Simulation summary

Task: estimate the rev-vdW-DF2 result for Al(CH$_{3}$CH(CH$_{2}$)CH$_{3}$)F on the Al-terminated Al$_{3}$Ti(110) surface.
Answer: d(Al_ads–Ti_surf), shortest 2.69 Å, shortest Al(adsorbate)–Al(surface) bond length 2.79 Å, d(F_ads–Al_surf), shortest 1.88 Å, d(Al–C) in the adsorbate 1.98 Å, internal C-C bond length of the adsorbate 1.53 Å and d(Al–F) in the adsorbate 1.88 Å

Task: estimate the r2SCAN+rVV10 with PBEsol's Born charges and ε∞ result for rutile TiO2 with 1 Zr for Ti in 8 formula units ((110) film at 0% biaxial strain, space group C2/m, the ideal rutile cell's axes a ≤ b, single domain at 0 K and fixed strain) (remark: this method missed its lab check; for one orientation of the dopants; undoped rutile TiO2 comes out much too soft).
Answer: minimum principal static relative permittivity 145, intermediate principal value of the static permittivity tensor 169 and highest principal value of the static permittivity tensor 256

Q: What does LAK on r2SCAN geometries give for an O atom (bonded to 1 In and 2 Ga; 3.49 Å from the defect) at an O vacancy (charge +2; the missing O was bonded to 1 In and 2 Ga; nearest metals Ga at 2.2 Å, In at 2.6 Å, Ga at 3.0 Å, Zn at 3.4 Å and In at 3.5 Å) in In-Ga-Zn oxide (amorphous, 1:3:2 metal atomic ratio) (remark: such values missed their lab check; a learned potential made the glass; includes a lasting rearrangement of the glass)?
A: The ¹⁷O quadrupolar coupling constant C_Q is 5.15 MHz.

Q: What does r2SCAN+rVV10 give for the etch step (*Ge)(*GeH)2GeH + H2O(g) + H2O(g) → (*Ge)(*GeH)2Ge(OH) + H2(g) + H2O(g) (H2O replacing H, with a second H2O as the proton's relay) on H-Ge(110) surface with each top Ge atom singly terminated (supercell cross-section 1.36 nm²)?
A: The lower bound for the imaginary wavenumber at the transition state is 1268 cm-1.

Q: What does HSE06 on r2SCAN geometries give for an O atom (neighbours Ga at 1.87 Å (which has 3 O), Zn at 1.91 Å (4 O), Zn at 1.98 Å (4 O), In at 2.44 Å (6 O); 3.86 Å from the defect) at an O vacancy (charge +1; the missing O was bonded to 1 In and 2 Ga; nearest metals In at 2.1 Å, Ga at 2.2 Å, Ga at 2.4 Å, Ga at 3.2 Å and In at 3.8 Å) in In-Ga-Zn oxide (amorphous, 3:2:1 metal atomic ratio) (remark: not checked against measurements; a learned potential made the glass; this form is never the stable one in HSE06)?
A: The one-third of the trace of the ¹⁷O hyperfine tensor is -39.2 MHz, the smallest-magnitude principal value of the ¹⁷O hyperfine tensor is -29.8 MHz, the intermediate-magnitude ¹⁷O A-tensor principal component is -30.3 MHz and the largest-magnitude principal value of the ¹⁷O hyperfine tensor is -57.6 MHz.

Q: What does r2SCAN give for the point defect $\mathrm{Ar_{i}}$ in bixbyite In$_{2}$O$_{3}$ [Ia$\bar{3}$] (remark: this charge state isn't settled)?
A: The nearest-neighbour Ar–O distance, charge state +3 is 2.48 Å and the nearest-neighbour Ar–O distance, charge state +1 is 2.42 Å.

Q: What does ωB97X-D3(BJ) give for gaseous Al(SiMe3)Cl (name: chloro(trimethylsilyl)aluminium)?
A: The internuclear separation R(Al–Si) is 2.479 Å, the internuclear separation R(Al–Cl) is 2.135 Å and the angle subtended at Al by Cl and Si is 109 degrees.

Task: estimate the CCSD(T)//PBE0-D3(BJ) result for the gas-phase reaction [SiCl2]2 → 2 SiCl2 (remark: not checked against measurements).
Answer: dissociation enthalpy at 298 K 89.0 kJ/mol

Q: What does ωB97M-V//ωB97X-D3(BJ) give for the gas-phase reaction e + ScCl$_{2}$(NCO) → NCO⁺ + ScCl$_{2}$ + 2e (remark: not checked against measurements; unsure, as CCSD(T) disagrees)?
A: The reaction threshold energy from thermochemistry at 0 K is 16.80 eV.

Q: What does PBE0-D3(BJ)//ωB97X-D3(BJ) give for gaseous [CuH]2 (name: copper monohydride dimer) (remark: not checked against measurements)?
A: The adiabatic IP (cation undergoes rearrangement) is 7.74 eV, the EA_v is 1.38 eV, the adiabatic EA is 1.44 eV and the anion vertical detachment energy is 1.52 eV.

Q: What does HSE06 give for interstitial O near the a-HfO$_{2}$/a-InGaZn$_{4}$O$_{7}$ interface (at a depth of 4.3 Å in amorphous HfO$_{2}$ from interface 1, bonded to 2 Hf + 1 O for q = +2 and to 3 Hf for q = -2) (remark: one site in one model; not converged with the cell's size; this method missed its lab check)?
A: The effective U for charge state +1 is 0.43 eV, the effective U for charge state 0 is 1.39 eV and the effective U for charge state -1 is -1.09 eV.

Q: What does transition-state theory on ωB97M-V//r2SCAN+rVV10 give for the reaction O-[C4H12NSi]* + HfCl4 → O-HfCl3* + [C4H12NSi]Cl at a full inhibitor layer of bis(dimethylamino)dimethylsilane (bound by SiMe2(NMe2)2 + H* → SiC4H12N* + C2H7N; 1.8 per nm²) on amorphous Al$_{2}$O$_{3}$ with 7.2×10¹⁴ OH/cm² (cell footprint 1.11 nm², gas pressure set to 10 Pa) (remark: not checked against measurements; an unconfirmed saddle; one patch of a glass that a learned potential made; the slab has a lower form; with estimated vibrations)?
A: The log10 k$_{fwd}$ (k$_{fwd}$ in s⁻¹, adsorbed reactant) at 250 °C is -7.5.

Task: estimate the rev-vdW-DF2//r2SCAN+rVV10 result for the reaction RuO2(OH)(μ-O)* + H2 → RuHO(OH)2(μ-O)* on methylated amorphous SiO2 (a model of SiOCH), with 2.8 Si-CH3 and 1.4 OH per nm², carrying the product of C-H* + RuO4 → C-(RuO4·H)* (simulation cell cross-section 1.45 nm²) (remark: not checked against measurements; one patch of a glass that a learned potential made; the slab may have a lower form).
Answer: E$_{a}$ from the adsorbed state 1.13 eV, E$_{TS}$ − E(separated reactants) 1.08 eV and ΔE$_{rxn}$ (separated reactants → adsorbed products) -0.67 eV

Task: estimate the DD-r2SCAN result for N on O's site in monoclinic ZrO2 [P21/c] (in its lowest form at each charge) (remark: not checked against measurements).
Answer: V$_{rel}$ (q = +4, E$_{F}$ = VBM) 8.5 Å3 and relaxation volume in charge state +4 with the Fermi level at the conduction band minimum 9.7 Å3

Q: What does LAK on r2SCAN geometries give for an O atom (bonded to 3 In; 2.88 Å from the defect) at interstitial H (charge -1; as a hydroxyl; nearest metals Zn at 2.5 Å, In at 2.8 Å, In at 2.8 Å, Ga at 3.0 Å and Ga at 3.1 Å) in In-Ga-Zn oxide (amorphous, 4:1:1 metal atomic ratio) (remark: such values missed their lab check; a learned potential made the glass; it may ionize in a larger cell; metals trap two of the electrons, and in HSE06 such forms are almost never as stable as charge +1)?
A: The ¹⁷O quadrupolar coupling constant C_Q is 5.10 MHz.

Q: What does DD-r2SCAN give for the point defect $\mathrm{N_{i}}$ in diamond cubic Si [Fd$\bar{3}$m] (spin-polarized, total moment 0 μB at charge state +1 and 1 μB at charge state 0) (remark: such values missed their lab check)?
A: The energy released on relaxing charge state +1 from the equilibrium geometry of charge state 0 to its own is 0.16 eV, the S (q = +1, from the q = 0 geometry) is 8.0, the effective vibrational quantum ħΩ at charge +1 along the generalized coordinate Q between charge states +1 and 0 is 20 meV, the energy released on relaxing charge state 0 from the equilibrium geometry of charge state +1 to its own is 0.10 eV, the S (q = 0, from the q = +1 geometry) is 4.3 and the effective vibrational quantum ħΩ at charge 0 along the generalized coordinate Q between charge states +1 and 0 is 24 meV.